Simulation summary

With HSE06 on r²SCAN geometries, we obtain for In2O3 (cubic, Ia-3) with a substitutional S content of 9.5×10²⁰/cm³ (2.08% of O lattice sites) (periodically repeated neutral dopants, lattice constants fixed at the undoped r2SCAN values, no SOC) (remark: not checked against measurements) a ΔEV on doping (host-core aligned) of 0.003 eV, a Bloch character retained by the valence band edge of 95 %, a S contribution to the valence band maximum of 2.3 %, a change in CBM energy due to doping, with the host atom cores as reference of 0.082 eV, a spectral weight retained by the conduction band edge of 98 % and a percentage contribution of sulfur to the conduction band minimum (CBM) of 1.3 %.